DFT results

formula, symmetry, functional, result
InGaF6, R-3, r2SCAN, band-gap shift per unit pressure 44.8 meV/GPa; calculated V(dE_g/dV) -1.13 eV; calculated slope of the minimum direct gap vs. ln(V/V0) -1.90 eV; hydrostatic bulk modulus 25.2 GPa
GaF2, No. 15, r2SCAN, band-gap shift per unit pressure -116 meV/GPa; calculated V(dE_g/dV) 4.66 eV; calculated slope of the minimum direct gap vs. ln(V/V0) 4.66 eV; hydrostatic bulk modulus 40.1 GPa
thallium tetrathiophosphate (Tl3PS4), No. 62, r2SCAN+rVV10, band-gap shift per unit pressure -165 meV/GPa; calculated V(dE_g/dV) 3.85 eV; calculated slope of the minimum direct gap vs. ln(V/V0) 4.09 eV; hydrostatic bulk modulus 23.3 GPa
BaSr2Cr2O8, No. 5, r2SCAN+U, band-gap shift per unit pressure -5.7 meV/GPa; calculated V(dE_g/dV) 0.48 eV; calculated slope of the minimum direct gap vs. ln(V/V0) 0.29 eV; d ln M/d ln V 0.15; hydrostatic bulk modulus 84.9 GPa